{"compound": "AgIn3", "space_group": "P-6m2, no. 187", "system": "(11-20) surface, 6.5 Å film", "method": "AM05", "remark": "doubtful", "electronic density of states near the Fermi level (within about 0.2 eV) [states/eV per atom]": 0.377}